Calculated properties

transition-state theory on optB88-vdW//r²SCAN+rVV10 run on clean TiN(100), reaction Mo(CO)6 → Mo(CO)5* + CO* at a full inhibitor layer of iodoethane (bound by EtI → C2H5* + I*; 1.7 per nm²), less one molecule per cell,, A = 1.78 nm², P = 10 Pa (remark: not checked against measurements; from a constrained structure, not a true saddle; its electronic state is in doubt; with estimated vibrations) finished: Arrhenius Ea of the reaction from the adsorbed state at 250 °C = 0.55 eV, log10[k(250 °C)/s⁻¹] for the adsorbed precursor state reacting = 7.7, lg(k_rev/s⁻¹), T = 250 °C = 10.4, lg(rf / s⁻¹) per site, reverse reaction excluded, T = 250 °C = 4.1
transition-state theory on r²SCAN+rVV10 run on clean (111) facet of Cu, reaction [C8H17O3P]H* + RuO4 → [C8H17O3P]RuO3(OH)* at a full inhibitor layer of octylphosphonic acid (bound by OctPO3H2 → PC8H18O3* + ½ H2; 5.4 per nm²), less one molecule per cell,, A = 1.48 nm², P = 10 Pa (remark: not checked against measurements; from a constrained structure, not a true saddle; the rate leaves out the wait in a deeper state, so may be far too fast; the reference layer relaxed to a lower form; the top may be a constrained point on the way into the layer; with estimated vibrations) finished: Arrhenius Ea of the reaction from the adsorbed state at 250 °C = 0.36 eV, log10(ν / s⁻¹) of the reaction out of the adsorbed state at 250 °C = 12.1, log10[k(250 °C)/s⁻¹] for the adsorbed precursor state reacting = 8.6, lg(k_rev/s⁻¹), T = 250 °C = -12.3, log10 of the reaction probability per surface collision at 250 °C = -2.0
transition-state theory on HSE06-D3(BJ)//r²SCAN+rVV10 run on hydroxylated m-HfO2(-111) (2.3 terminal OH/nm², 2.3 bridging OH/nm²), reaction O-H* + MoCl5 → O-MoCl4* + HCl (with that O pulled off the surface), A = 1.31 nm², P = 10 Pa (remark: r2SCAN+rVV10 missed its lab check on sticking probabilities; a lower path may exist; includes a rearrangement of the surface; other bonds change too; with estimated vibrations) finished: Arrhenius Ea of the reaction from the adsorbed state at 250 °C = 1.34 eV, log10[k(250 °C)/s⁻¹] for the adsorbed precursor state reacting = 0.1
transition-state theory on optB88-vdW//r²SCAN+rVV10 run on clean (10-10) facet of Ru, reaction Ru(EtCp)2 → C14H17Ru* + H* (by C-H scission; Ru(EtCp)2 = bis(ethylcyclopentadienyl)ruthenium), A = 0.92 nm², P = 10 Pa (remark: r2SCAN+rVV10 missed its lab check on sticking probabilities; crowded by its periodic images; its electronic state is in doubt; r2SCAN+rVV10's magnetism here may be an artefact; the adsorbed molecule has a nearly broken bond) finished: Arrhenius Ea of the reaction from the adsorbed state at 250 °C = 0.22 eV, log10[k(250 °C)/s⁻¹] for the adsorbed precursor state reacting = 11.1